Computed values

compound  symmetry  theory  width of hyperbolic range [eV]  mean interband ε2 from 800 to 2500 nm
SrMgIr2Ga2  P-3m1  DFT (r2SCAN)  0.01  27